| Formula | Symmetry | System | Method | Remark | Result |
|---|---|---|---|---|---|
| Co3Pt4Cu | P4/mmm | (110) surface, 3.8 Å film | DFT-PBEsol | - | near-Fermi-level density of states (DOS, window half-width ≈ 0.2 eV) 1.266 states/eV per atom; spin polarisation near the Fermi level -64.67 %; largest local magnetic moment (spin contribution) 2.088 Bohr magnetons |
| trigonal IrBaSbO₆(112̄0) slab | P312, trigonal | 8.0 Å film | HISS | doubtful: the run may have ended in a false, metastable or unconverged electronic or spin state | E_vac − E_CBM 5.88 eV |